Calculated properties

Compound & Case & Theory & Remark & Result \\
\hline
rearranged OH-terminated amorphous InGaZnO4 after adsorption of 3.4 HF/nm² & removal of one surface atom as ZnF2(g), 1.16 nm² slab cell & r²SCAN+rVV10 & not checked against measurements; a rebuilt layer, which a real surface needn't reach; an upper bound; one patch of a glass that a learned potential made & removal energy (at the easiest site found, with any ligands taken from the surface) 4.52 eV \\
bare Ta(110) surface & etch step CCl4(g) → CCl (on 4 Ta) + 3 Cl (each on 3 Ta) (CCl4 breaking its C-Cl bond), 1.23 nm² slab cell & RPBE//r²SCAN+rVV10 & not checked against measurements & reaction energy (from the separated reactants to the product) -8.83 eV \\
HCl attack on a GeF3-OSiH3 cluster representing oxidized SiGe with Ge–O bond rupture in aqueous medium & associative mechanism, 3 additional explicit waters, preformed etchant complex at 1 mol/L & PBE0-D3(BJ)/SMD//B3LYP-D4 & this method missed its lab check; no saddle was found, so a constrained structure stands in for it; in ωB97M-V/SMD it lies below a neighboring minimum, so is no barrier from that side & Gibbs energy of the first transition state relative to the separated reactants (Ge-Cl forms, 25 °C) 28.6 kJ/mol \\
diamond cubic Si & gallium–copper defect pair (Ga_Si–Cu_i), global-minimum configuration found for each charge state & r2SCAN & - & relaxation volume (charge 0) 7.4 Å³; slope of the formation energy with tensile biaxial strain in the (001) plane (charge 0) -57 meV/%; slope of the formation energy with tensile strain under uniaxial stress along [110] (charge 0, minimum over orientations) -30 meV/%; slope of the formation energy with tensile strain under uniaxial stress along [110] (charge 0, maximum over orientations) -23 meV/% \\